the reaction Ir(C2H4)2(Cp)* → Ir(C2H4)(Cp)* + C2H4* on Ir(211) precovered with 5.5 H per nm², 1.82 nm² cell by optB88-vdW//rev-vdW-DF2 (remark: the same calculation in rev-vdW-DF2 missed its lab check on clean surfaces' barriers; an adsorbate's ring lies on the surface, and has nearly left its metal) => Ea from the adsorbed reactant 0.38 eV
BOC(CH3)(CHC(CH3)(O))* → acac* + B* on the Rh(100) surface, acac: acetylacetonate by RPBE//rev-vdW-DF2 => Ea from the adsorbed reactant 1.16 eV
reaction MoCp(CO)2(NO)* → MoCp(CO)2* + NO* on Mo(321) precovered with 10.8 NH per nm², 1.67 nm² of surface per periodic cell by r²SCAN+rVV10//rev-vdW-DF2 (remark: the same calculation in rev-vdW-DF2 missed its lab check on clean surfaces' barriers; the surface itself rearranges; an adsorbed state may be short-lived; it may split as it lands; the barrier may be far too high, as the path may not begin at the reactant's lowest pose; only an estimate, as no saddle converged) => Ea from the adsorbed reactant 0.47 eV